Simulation summary

DFT (PBEsol) run on CsAlSe3 (space group Cc), +1.6% biaxial strain in the (001) plane finished: calculated lowest direct bandgap = 1.833 eV
mTASK run on ordered Ga0.75Al0.25P0.5As0.5 (space group R3m), +1% biaxial strain in the (11-20) plane finished: calculated lowest direct bandgap = 2.125 eV
GW (G0W0@HSE06) run on Mg2SnGeO6 (space group R3) finished: calculated lowest direct bandgap = 6.311 eV
hybrid DFT (HSE06) run on LaAuTe2 (space group Pnnm) finished: calculated lowest direct bandgap = 2.171 eV